Calculated properties

formula  case  theory  remark  thermodynamic charge transition level ε(0/-1) relative to the valence band maximum of monolayer WSe2 [eV]
W vacancy near the interface of amorphous Al2O3 on monolayer WSe2  interface 2, 3.2 Å into the single-layer WSe2, bonded to 6 Se  r²SCAN+rVV10  one site in one model; the carrier is trapped on other atoms nearby; the same calculation in HSE06 missed its lab check  0.35